Computed values

compound	case	method	remark	result
SnF4 (001)	reaction Sn* + 4 F* + CF3COOH(g) → Sn vacancy + SnF3(CF3COO)(g) + HF(g) at a top Sn atom (originally bonded to 6 F), surface area of 1.65 nm² per cell	HSE06-D3(BJ)//r2SCAN+rVV10	r2SCAN+rVV10 missed its lab check on which materials etch	net reaction energy per atom removed 4.02 eV
adsorbate-free (-111) face of monoclinic-phase ZrO2	band of the C-H stretch of CH3 bonded to N (the lower in wavenumber of 2 such; one mode per cell) at the reacting site after the step SiMe3(NMe2) → SiMe3* + NMe2*, in-plane cell area of 1.3 nm²	r2SCAN+rVV10	such values missed their lab check in r2SCAN+rVV10; the product may have lower forms	ω_harm 2765 cm^-1; Morse-corrected vibrational frequency 2633 cm^-1; harmonic frequency of the deuterated isotopologue (D replacing H) 2014 cm^-1
an O vacancy with added 2 H near the interface of Al2O3 on GaN(0001)	2.7 Å into the amorphous Al2O3 from interface 1, the Ga face, (0001), of GaN against Al2O3	HISS	one site in one model; the carrier is trapped on other atoms nearby; not checked against measurements	total binding energy with respect to 2 isolated H atoms (positive = stable), with the charge state held at +1 3.37 eV
Mo vacancy (V_Mo) close to the interface between amorphous HfO2 and the underlying monolayer MoS2	3.1 Å inside the 1L-MoS2 from interface 2, site with 6 bonds to S	HSE06+D3(BJ)	one site in one model; the carrier is trapped on other atoms nearby; not converged with the cell's size; a broken-symmetry spin state; this method missed its lab check	ε(+2/+1) − E_VBM (monolayer MoS2) 0.81 eV; (+2/+1) defect level below EC of 1L MoS2 1.31 eV; (+2/+1) charge transition level above the VBM of amorphous HfO2 1.73 eV; depth of the (+2/+1) defect level below the conduction band edge of amorphous HfO2 3.83 eV